Computed values

| formula | space group | theory | per-atom electron population of the occupied Hf(5d) states | mean energy of the filled hafnium 5d states measured from the Fermi level [eV] | per-atom electron population of the occupied Nb(4d) states | mean energy of the filled niobium 4d states measured from the Fermi level [eV] | per-atom electron population of the occupied Pd(4d) states | mean energy of the filled palladium 4d states measured from the Fermi level [eV] |
|---|---|---|---|---|---|---|---|---|
| tetragonal Hf4NbPd3 intermetallic | P4/mmm, no. 123 | r²SCAN | 2.9 | -2.36 | 4.4 | -1.61 | 9.2 | -4.02 |